Computed values

Calculations on In2AlSb3 (I4/mmm) (under uniaxial strain of +3% in the [110] direction) with r²SCAN yield a density of electronic states g(E) within roughly 0.2 eV on either side of the Fermi level of 0.571 states/eV per atom, a strain energy per atom of 6.161 meV per atom and a tension-positive uniaxial stress of 2.535 GPa. With TASK, we obtain for Ga2Al2NP3 (Cm) (biaxially strained by +1% in the (100) plane) an electron band mass of 0.33 m₀. Calculations on Re5Fe (Cmmm) (in the unit cell of Mn5Fe) with PBEsol+DMFT (remark: doubtful: a control may not isolate what it is meant to, or may not be quite as described) yield a largest screened d-shell local moment in the paramagnetic phase of 0.467 Bohr magnetons. With PBEsol, we obtain for MgVSe2 (C2/m) a Debye characteristic temperature from elastic data of 357.1 K. Calculations on C10H6Cl2AuI4N2 (P-1) (biaxially strained by -2% in the (001) plane) with r²SCAN+D3(BJ) yield a density of electronic states g(E) within roughly 0.4 eV on either side of the Fermi level of 0.112 states/eV per atom, a strain energy per atom of 0.721 meV per atom and a mean biaxial stress (tension positive) of -0.316 GPa. Calculations on Ga2Al5P7 (R3m) with r²SCAN yield a direction-averaged hole mass m_h (harmonic mean) of 0.347 m₀. Calculations on C22H12Se4 (P-1) with LDA (remark: doubtful) yield a direction-averaged hole mass m_h (harmonic mean) of 2.482 m₀. With r²SCAN-L, we obtain for TlH2N (P21/m) (biaxially strained by +1.5% in the (001) plane) (remark: doubtful: a label or description may not fit the structure that was computed) a direction-averaged hole mass m_h (harmonic mean) of 0.826 m₀. With PBEsol, we obtain for Nb2VNi (Ama2) (under uniaxial strain of -0.8% in the [010] direction) a density of electronic states g(E) within roughly 0.2 eV on either side of the Fermi level of 1.338 states/eV per atom, a strain energy per atom of 0.576 meV per atom and a tension-positive uniaxial stress of -1.657 GPa. Calculations on LiBa2AgAs2 (P-6m2) with PET-OMAD-S (machine-learned potential) yield a bulk modulus B_0 of 43 GPa. With PBEsol, we obtain for 8H-ZnS (biaxially strained by -1.2% in the (11-20) plane) a direction-averaged hole mass m_h (harmonic mean) of 0.396 m₀, a strain energy per atom of 2.584 meV per atom and a mean biaxial stress (tension positive) of -1.623 GPa. As measured, unstrained ZnS (phase not stated) has a hole mass of 0.57 m_e (weighted average). With PBEsol, we obtain for KTaO3 (Pm-3m) an electron band mass of 0.39 m₀. Experimentally, KTaO3 (Pm-3m) has an electron mass of 0.8 m_e (perovskite, density-of-states, Seebeck coefficient). With LDA, we obtain for SrPS4 (P-1) (remark: doubtful) an electron band mass of 1.65 m₀. Calculations on CuCoRhF6 (P312) with rSCAN yield a magnetization M of 0.33 Bohr magnetons per atom. With HSE06+D3(BJ), we obtain for Sn2PtS4Se2 (C2/m) a theoretical band gap of 1.15 eV. With SCAN+rVV10, we obtain for Zr2N2O (I4/mmm) (+1% biaxial strain in the (100) plane) (remark: doubtful) an electron band mass of 0.38 m₀. Calculations on HfPtSe2Te2 (C2/m) with HSE06 (remark: doubtful: it includes the strain energy of another functional's geometry) yield a formation energy from the elements of -0.81 eV/atom. Calculations on C16H4Br4N4 (P-1) (biaxially strained by +3.6% in the (100) plane) with r²SCAN+D3(BJ) yield a theoretical minimum direct band gap of 1.765 eV. With PET-MAD-S 1.6 (machine-learned potential), we obtain for In6N3As2Sb (Cm) a lowest Γ-point phonon frequency excluding acoustic modes (imaginary reported as negative) of 39.14 cm^-1. Calculations on Cs3H2F (Cmmm) with M06-SX yield a theoretical band gap of 3.40 eV. With LDA, we obtain for Mg2SnSiAs4 (I-4) (biaxially strained by -2% in the (100) plane) an electron band mass of 0.13 m₀. Calculations on Ag2HgSiS2Te2 (C2) with PBEsol yield a volume per atom of 25.5 A^3/atom. Calculations on MgSc4Ag2Zn (R-3m) with PET-OMat-S (machine-learned potential) yield a lowest Γ-point phonon frequency excluding acoustic modes (imaginary reported as negative) of 66.55 cm^-1. With r²SCAN+D3(BJ), we obtain for N (P-1) (pressurized to 3 GPa) a direction-averaged hole mass m_h (harmonic mean) of 4.028 m₀. With r²SCAN-L, we obtain for MnFeAl (I4mm) a theoretical band gap of 0.00 eV. With PBEsol, we obtain for Ga5P2As3 (I-4m2) an electron band mass of 0.06 m₀. With r²SCAN, we obtain for HgS (P3121) a density of electronic states g(E) within roughly 0.2 eV on either side of the Fermi level of 0.303 states/eV per atom. Calculations on MnGeF4 (C2/c) with PBEsol yield an electron band mass of 1.29 m₀. With PET-OMat-S (machine-learned potential), we obtain for Au3Sb (Pm-3m) a longitudinal sound velocity v_l (polycrystalline) of 2.897 km/s, a v_t (polycrystal) of 1.035 km/s and a Debye characteristic temperature from elastic data of 129.0 K. Calculations on BiAs2Te3 (P-3m1) with SCAN+rVV10 yield a formation energy from the elements of -0.01 eV/atom. With r²SCAN, we obtain for RuCo3Ag (R3m) a formation energy from the elements of 0.28 eV/atom. Calculations on MnFeRhGe (F-43m) (biaxially strained by -1.6% in the (111) plane) with r²SCAN yield a magnetization M of 1.04 Bohr magnetons per atom.